Formula  Space group  System  Functional  Remark  Result
Sr$_3$Rh$_2$Zn  R$\bar{3}$c  neutral Zn vacancy defect (VZn), 24-atom cell, from the pure elements  r2SCAN+SOC  doubtful: it includes the strain energy of another functional's geometry  formation energy 1.5 eV
ZnMnAsO  P4/nmm  neutral native O interstitial ($\mathrm{O_{i}}$), 32-atom cell  MS-B86bl  -  density of states within about 0.4 eV of the Fermi level 0.319 states/eV per atom; spin polarisation near the Fermi level 10.05 %; largest spin moment on one atom 4.324 μB